## monoclinic Cu6 Ge1 Zn5 (P2/m)
DFT (PBEsol) results
bulk modulus B: 133 GPa

## orthorhombic Cu6 Pt5 Zn1 (Immm)
DFT (PBEsol) results
bulk modulus B: 212 GPa

## orthorhombic Fe1 Ga12 Ni3 (Amm2)
MACE-MPA-0 (machine-learned potential) results
bulk modulus B: 84 GPa

## Ga6Te5Se (Cm)
MACE-MPA-0+D3(BJ) (machine-learned potential) results
bulk modulus B: 29 GPa

## triclinic Ca1 In2 Ni2 (P$\bar{1}$)
DFT (PBEsol) results
bulk modulus B: 73 GPa

## Pt2NiAg (P4/mmm)
DFT (PBEsol) results
bulk modulus B: 215 GPa

## rhombohedral Ag1 Au2 Zn4 (R$\bar{3}$m)
MACE-MPA-0 (machine-learned potential) results
bulk modulus B: 84 GPa

## Sc2RuBi (P4/mmm)
DFT (PBEsol) results
bulk modulus B: 85 GPa

## monoclinic Hg2 Mg2 Se1 Te3 (Pm)
DFT (PBEsol) results
bulk modulus B: 40 GPa

## tetragonal Ag1 Ga1 Hg2 S4 (I$\bar{4}$2m)
PET-OMat-S (machine-learned potential) results
bulk modulus B: 54 GPa

## Y2GaSnGe (Cm)
r2SCAN meta-GGA results
bulk modulus B: 73 GPa

## monoclinic Br1 I1 Mg2 Se1 (C2/m)
DFT-LDA results
bulk modulus B: 35 GPa

## tetragonal Cr4 W1 (I4/m)
MACE-MPA-0 (machine-learned potential) results
bulk modulus B: 259 GPa

## tetragonal Hg5 S2 Se2 Te1 (I$\bar{4}$m2)
PET-MAD-S 1.6 (machine-learned potential) results
bulk modulus B: 47 GPa

## tetragonal Cs2 O4 Os1 (I$\bar{4}$2m)
r2SCAN meta-GGA results
bulk modulus B: 15 GPa

## cubic Mo1 Nb1 W2 (Fm$\bar{3}$m)
HSE06 hybrid DFT results
bulk modulus B: 282 GPa

## tetragonal Ag3 Al2 Cu1 (P4mm)
PET-OMAD-S (machine-learned potential) results
bulk modulus B: 110 GPa

## Y2SiSe (R-3m)
DFT (PBEsol) results
bulk modulus B: 73 GPa

## tetragonal Co2 Ni1 W1 (I4/mmm)
SevenNet-0 (machine-learned potential) results
bulk modulus B: 240 GPa

## rhombohedral As1 Be1 Cs4 P1 (R3m)
HSE06 hybrid DFT results
bulk modulus B: 14 GPa

## tetragonal Hf2 Ru1 Zn1 (P4/mmm)
PET-MAD-S 1.6 (machine-learned potential) results
bulk modulus B: 137 GPa

## Hf6CN2 (P-31m)
DFT (PBEsol) results
bulk modulus B: 171 GPa

## rhombohedral Be3 Te7 Zn4 (R3m)
DFT (PBEsol) results
bulk modulus B: 54 GPa

## monoclinic Hf1 S3 Se3 Zr2 (Cm)
PET-OMat-S+D3(BJ) (machine-learned potential) results
bulk modulus B: 41 GPa

## Zr2ZnIn (P4/mmm)
DFT (PBEsol) results
bulk modulus B: 107 GPa

## trigonal F6 Li1 Rb1 Rh1 (P312)
SevenNet-0+D3(BJ) (machine-learned potential) results
bulk modulus B: 29 GPa

## rhombohedral As2 Hf1 Mg1 (R3m)
DFT (PBEsol) results
bulk modulus B: 82 GPa

## PdPtNi3 (Pm)
MACE-MPA-0 (machine-learned potential) results
bulk modulus B: 197 GPa

## Co2ZnSi (P4/mmm)
SevenNet-l3i5 (machine-learned potential) results
bulk modulus B: 190 GPa

## Y6Rh5Cu (Cmmm)
DFT (PBEsol) results
bulk modulus B: 112 GPa

## monoclinic Ba2 In1 Mg6 (C2/m)
PET-OMat-S (machine-learned potential) results
bulk modulus B: 26 GPa

## triclinic Mg2 Pb2 Se3 Te1 (P1)
PET-MAD-S 1.6 (machine-learned potential) results
bulk modulus B: 41 GPa